{"compound": "monoclinic zirconium(IV) oxide", "space_group": "P21/c", "system": "fluorine in an interstitial position complexed with hydrogen in an interstitial position, energetically preferred configuration in each charge state", "method": "r2SCAN", "remark": "the pair may not be bound; not checked against measurements", "relaxation volume (charge -2, Fermi level at the valence band top) [Å³]": 7.4, "relaxation volume (charge -2, Fermi level at the conduction band bottom) [Å³]": 7.1, "slope of the formation energy with tensile biaxial strain in the (001) plane (charge -2, Fermi level at the valence band top) [meV/%]": -72, "slope of the formation energy with tensile strain under uniaxial stress along [100] (charge -2, Fermi level at the valence band top) [meV/%]": -86}
{"compound": "cassiterite (tin(IV) oxide)", "system": "gallium atom occupying a tin lattice site, energetically preferred configuration in each charge state", "method": "DD-r²SCAN", "remark": "not checked against measurements", "relaxation volume (charge 0) [Å³]": -3.0}
{"compound": "wurtzite GaN", "space_group": "P63mc", "system": "P on N's site next to interstitial F, in its lowest form at each charge", "method": "HSE06", "remark": "not checked against measurements", "relaxation volume (charge +3, Fermi level at the valence band top) [Å³]": 26.6, "relaxation volume (charge +3, Fermi level at the conduction band bottom) [Å³]": 44.9, "slope of the formation energy with tensile biaxial strain in the (001) plane (charge +3, Fermi level at the valence band top) [meV/%]": -657, "slope of the formation energy with tensile strain under uniaxial stress along [100] (charge +3, Fermi level at the valence band top, minimum over orientations) [meV/%]": -295, "slope of the formation energy with tensile strain under uniaxial stress along [100] (charge +3, Fermi level at the valence band top, maximum over orientations) [meV/%]": -186}
{"compound": "alpha-aluminum(III) oxide", "system": "carbon atom occupying an aluminum lattice site complexed with a carbon atom occupying an aluminum lattice site, energetically preferred configuration in each charge state", "method": "DD-r²SCAN", "remark": "not checked against measurements", "relaxation volume (charge +2, Fermi level at the valence band top) [Å³]": 2.2, "relaxation volume (charge +2, Fermi level at the conduction band bottom) [Å³]": 18.3, "slope of the formation energy with tensile biaxial strain in the (001) plane (charge +2, Fermi level at the valence band top) [meV/%]": 340, "slope of the formation energy with tensile strain under uniaxial stress along [100] (charge +2, Fermi level at the valence band top, minimum over orientations) [meV/%]": 71, "slope of the formation energy with tensile strain under uniaxial stress along [100] (charge +2, Fermi level at the valence band top, maximum over orientations) [meV/%]": 157}
{"compound": "zinc monoxide (ZnO)", "system": "oxygen divacancy, energetically preferred configuration in each charge state", "method": "r2SCAN", "remark": "the pair may not be bound; not checked against measurements", "relaxation volume (charge 0) [Å³]": -18.2, "slope of the formation energy with tensile biaxial strain in the (001) plane (charge 0) [meV/%]": 200, "slope of the formation energy with tensile strain under uniaxial stress along [100] (charge 0, minimum over orientations) [meV/%]": 49, "slope of the formation energy with tensile strain under uniaxial stress along [100] (charge 0, maximum over orientations) [meV/%]": 55}
{"compound": "beta-gallium sesquioxide", "system": "carbon atom occupying an oxygen lattice site complexed with a carbon atom occupying an oxygen lattice site, energetically preferred configuration in each charge state", "method": "HSE06", "remark": "not checked against measurements", "relaxation volume (charge +1, Fermi level at the valence band top) [Å³]": 7.0, "relaxation volume (charge +1, Fermi level at the conduction band bottom) [Å³]": 14.4}
{"compound": "copper (Cu)", "space_group": "Fm-3m", "system": "Cl at a vacancy trap site, Cl adjacent to 12 Cu", "method": "r2SCAN", "remark": "rough, from a coarse k-mesh", "relaxation volume [Å³]": 9.2}
{"compound": "4H-carborundum", "space_group": "P63mc", "system": "phosphorus atom occupying a carbon lattice site complexed with hydrogen in an interstitial position, energetically preferred configuration in each charge state", "method": "HSE06", "remark": "not checked against measurements", "relaxation volume (charge 0) [Å³]": 14.1, "slope of the formation energy with tensile biaxial strain in the (001) plane (charge 0) [meV/%]": -351, "slope of the formation energy with tensile strain under uniaxial stress along [100] (charge 0, minimum over orientations) [meV/%]": -141, "slope of the formation energy with tensile strain under uniaxial stress along [100] (charge 0, maximum over orientations) [meV/%]": -138}
{"compound": "germanium (Ge)", "system": "tantalum on a lattice site, energetically preferred configuration in each charge state", "method": "DD-r²SCAN", "relaxation volume (charge 0) [Å³]": 9.5, "slope of the formation energy with tensile biaxial strain in the (001) plane (charge 0, minimum over orientations) [meV/%]": -69, "slope of the formation energy with tensile biaxial strain in the (001) plane (charge 0, maximum over orientations) [meV/%]": -32, "slope of the formation energy with tensile strain under uniaxial stress along [110] (charge 0, minimum over orientations) [meV/%]": -34, "slope of the formation energy with tensile strain under uniaxial stress along [110] (charge 0, maximum over orientations) [meV/%]": -16}
{"compound": "BN", "space_group": "F-43m", "system": "B on N's site, in its lowest form at each charge", "method": "r2SCAN", "remark": "the spin is unsure; not checked against measurements", "relaxation volume (charge 0) [Å³]": 4.6, "slope of the formation energy with tensile biaxial strain in the (001) plane (charge 0, minimum over orientations) [meV/%]": -217, "slope of the formation energy with tensile biaxial strain in the (001) plane (charge 0, maximum over orientations) [meV/%]": -154, "slope of the formation energy with tensile strain under uniaxial stress along [110] (charge 0, minimum over orientations) [meV/%]": -142, "slope of the formation energy with tensile strain under uniaxial stress along [110] (charge 0, maximum over orientations) [meV/%]": -76}
{"compound": "ordered Hf0.5Zr0.5O2", "space_group": "Pc", "system": "hafnium–oxygen divacancy, alloy with ordered site occupancies, energetically preferred defect structure taken separately for each charge", "method": "HSE06", "remark": "not checked against measurements", "relaxation volume (charge -2, Fermi level at the valence band top) [Å³]": 6.0, "relaxation volume (charge -2, Fermi level at the conduction band bottom) [Å³]": 2.5, "slope of the formation energy with tensile biaxial strain in the (001) plane (charge -2, Fermi level at the valence band top) [meV/%]": -9, "slope of the formation energy with tensile strain under uniaxial stress along [100] (charge -2, Fermi level at the valence band top) [meV/%]": 25}
{"compound": "monoclinic hafnium(IV) oxide", "space_group": "P21/c", "system": "selenium atom occupying an oxygen lattice site, energetically preferred configuration in each charge state", "method": "HSE06", "remark": "not checked against measurements", "relaxation volume (charge -1, Fermi level at the valence band top) [Å³]": 9.2, "relaxation volume (charge -1, Fermi level at the conduction band bottom) [Å³]": 9.1}
{"compound": "diamond cubic Si", "space_group": "Fd-3m", "system": "interstitial C, in its lowest form at each charge", "method": "DD-r²SCAN", "relaxation volume (charge +1, Fermi level at the valence band top) [Å³]": 9.6, "relaxation volume (charge +1, Fermi level at the conduction band bottom) [Å³]": 6.8, "slope of the formation energy with tensile biaxial strain in the (001) plane (charge +1, Fermi level at the valence band top, minimum over orientations) [meV/%]": -154, "slope of the formation energy with tensile biaxial strain in the (001) plane (charge +1, Fermi level at the valence band top, maximum over orientations) [meV/%]": 83, "slope of the formation energy with tensile strain under uniaxial stress along [110] (charge +1, Fermi level at the valence band top, minimum over orientations) [meV/%]": -72, "slope of the formation energy with tensile strain under uniaxial stress along [110] (charge +1, Fermi level at the valence band top, maximum over orientations) [meV/%]": 92}
{"compound": "B2 nickel monoaluminide", "system": "ruthenium atom occupying a nickel lattice site", "method": "PBEsol", "remark": "not checked against measurements", "relaxation volume [Å³]": 3.6, "slope of the formation energy with tensile biaxial strain in the (001) plane [meV/%]": -27, "slope of the formation energy with tensile strain under uniaxial stress along [100] [meV/%]": -8}
{"compound": "Ni2Al3", "space_group": "P-3m1", "system": "aluminum vacancy defect, Al 1a site", "method": "r2SCAN", "relaxation volume (180-site supercell) [Å³]": -5.1, "distance from the vacant site to the nearest Ni atom [Å]": 2.38}
{"compound": "gold (Au)", "system": "platinum–vacancy pair, in the energetically most favorable arrangement on its migration route", "method": "r2SCAN", "remark": "a rival form or path lies close; the same calculation in PBEsol missed its lab check", "relaxation volume [Å³]": -10.6}
{"compound": "bixbyite diindium trioxide", "space_group": "Ia-3", "system": "magnesium atom occupying an indium lattice site complexed with an oxygen vacancy defect, energetically preferred configuration in each charge state", "method": "HSEsol", "remark": "not checked against measurements", "relaxation volume (charge +1, Fermi level at the valence band top) [Å³]": -1.7, "relaxation volume (charge +1, Fermi level at the conduction band bottom) [Å³]": 3.9, "slope of the formation energy with tensile biaxial strain in the (001) plane (charge +1, Fermi level at the valence band top, minimum over orientations) [meV/%]": 17, "slope of the formation energy with tensile biaxial strain in the (001) plane (charge +1, Fermi level at the valence band top, maximum over orientations) [meV/%]": 23, "slope of the formation energy with tensile strain under uniaxial stress along [110] (charge +1, Fermi level at the valence band top, minimum over orientations) [meV/%]": -18, "slope of the formation energy with tensile strain under uniaxial stress along [110] (charge +1, Fermi level at the valence band top, maximum over orientations) [meV/%]": 30}
{"compound": "zinc-blende Si0.5Ge0.5", "system": "germanium–silicon divacancy, alloy with ordered site occupancies, energetically preferred defect structure taken separately for each charge", "method": "DD-r²SCAN", "remark": "the spin is unsure; not checked against measurements", "relaxation volume (charge -2, Fermi level at the valence band top) [Å³]": -25.7, "relaxation volume (charge -2, Fermi level at the conduction band bottom) [Å³]": -20.4, "slope of the formation energy with tensile biaxial strain in the (001) plane (charge -2, Fermi level at the valence band top) [meV/%]": 180, "slope of the formation energy with tensile strain under uniaxial stress along [110] (charge -2, Fermi level at the valence band top, minimum over orientations) [meV/%]": 64, "slope of the formation energy with tensile strain under uniaxial stress along [110] (charge -2, Fermi level at the valence band top, maximum over orientations) [meV/%]": 110}
{"compound": "indium gallium zinc oxide (InGaZnO4)", "space_group": "P2/m", "system": "niobium atom occupying a gallium lattice site, ordered cation sublattice, most stable configuration taken separately for each charge state", "method": "DD-r²SCAN", "remark": "not checked against measurements", "relaxation volume (charge +2, Fermi level at the valence band top) [Å³]": 12.0, "relaxation volume (charge +2, Fermi level at the conduction band bottom) [Å³]": 19.3, "slope of the formation energy with tensile biaxial strain in the (001) plane (charge +2, Fermi level at the valence band top) [meV/%]": 96, "slope of the formation energy with tensile strain under uniaxial stress along [100] (charge +2, Fermi level at the valence band top) [meV/%]": 13}
{"compound": "red copper oxide (Cu2O)", "space_group": "Pn-3m", "system": "tin in an interstitial position, in the energetically most favorable arrangement on its migration route", "method": "r2SCAN", "remark": "a rival form or path lies close; not checked against measurements", "relaxation volume (charge +2, Fermi level at the valence band top) [Å³]": 21.0, "relaxation volume (charge +2, Fermi level at the conduction band bottom) [Å³]": 26.9}
{"compound": "MgO", "space_group": "Fm-3m", "system": "vacancy of Mg next to a vacancy of Mg, in its lowest form at each charge", "method": "HSE06", "remark": "the pair may not be bound; an unsure charge correction; not checked against measurements", "relaxation volume (charge -3, Fermi level at the valence band top) [Å³]": 11.0, "relaxation volume (charge -3, Fermi level at the conduction band bottom) [Å³]": -20.0}
{"compound": "Si2N2O", "space_group": "Cmc21", "system": "B on Si's site, in its lowest form at each charge", "method": "HSE06", "remark": "not checked against measurements", "relaxation volume (charge +1, Fermi level at the valence band top) [Å³]": -10.7, "relaxation volume (charge +1, Fermi level at the conduction band bottom) [Å³]": -1.5}
{"compound": "aluminium nitride (AlN)", "system": "oxygen atom occupying a nitrogen lattice site complexed with a nitrogen self-interstitial, energetically preferred configuration in each charge state", "method": "r2SCAN", "remark": "not checked against measurements", "relaxation volume (charge 0) [Å³]": 9.4, "slope of the formation energy with tensile biaxial strain in the (001) plane (charge 0) [meV/%]": -98, "slope of the formation energy with tensile strain under uniaxial stress along [100] (charge 0, minimum over orientations) [meV/%]": -51, "slope of the formation energy with tensile strain under uniaxial stress along [100] (charge 0, maximum over orientations) [meV/%]": -3}
{"compound": "C-type yttrium sesquioxide", "system": "fluorine atom occupying an oxygen lattice site complexed with hydrogen in an interstitial position, energetically preferred configuration in each charge state", "method": "HSE06", "remark": "not checked against measurements", "relaxation volume (charge -1, Fermi level at the valence band top) [Å³]": 6.3, "relaxation volume (charge -1, Fermi level at the conduction band bottom) [Å³]": 1.7}